Computed values

* (110) HfIrSn surface (space group F-43m, cubic), thickness t = 11.1 Å: HSE06 (remark: doubtful: it includes the strain energy of another functional's geometry) surface formation energy 1.63 J/m2
* (001) Ag₂S surface (space group P2₁2₁2₁, orthorhombic), thickness t = 10.6 Å: r²SCAN+D3(BJ) (remark: doubtful: it includes the strain energy of another functional's geometry) surface formation energy 0.73 J/m2
* V2NiCu (space group P4/mmm), (110) surface, 8.8 Å film: MACE-MPA-0 (machine-learned potential) surface formation energy 2.14 J/m2
* Sr3Au2Sn2 (space group C2/m), (001) surface, 22.7 Å film: r²SCAN surface formation energy 0.72 J/m2
* (100) Ti₆RhCu surface (space group I4/mmm, tetragonal), thickness t = 4.3 Å: PET-MAD-S 1.6 (machine-learned potential) surface formation energy 1.91 J/m2
* (001) Au₂Ag surface (space group I4/mmm, tetragonal), thickness t = 6.1 Å: r²SCAN surface formation energy 0.93 J/m2
* Pt5Cu4 (space group I4/mmm), (100) surface, 8.1 Å film: MEAM (force field) surface formation energy 1.70 J/m2
* (110) BaMnAs₂O₈ surface (space group C2/m, monoclinic), thickness t = 8.9 Å: PBEsol+U (remark: not the ground state; doubtful: it includes the strain energy of another functional's geometry) surface formation energy 0.89 J/m2
* (010) ZrTi₂Nb₆ surface (space group C2/m, monoclinic), thickness t = 6.9 Å: HSE12s (remark: doubtful: it includes the strain energy of another functional's geometry) surface formation energy 2.07 J/m2
* (110) BaSrPdAg surface (space group F-43m, cubic), thickness t = 8.1 Å: HSE06 (remark: doubtful: it includes the strain energy of another functional's geometry) surface formation energy 0.44 J/m2
* (010) LaBiO₃ surface (space group P2₁/c, monoclinic), thickness t = 9.5 Å: r²SCAN surface formation energy 0.32 J/m2
* (101) YPdAs₂ surface (space group P4/nmm, tetragonal), thickness t = 11.1 Å: r²SCAN (remark: doubtful: the cells may differ in a second way, such as a distortion that only some of them made, so their differences needn't come from the stated change) surface formation energy 0.90 J/m2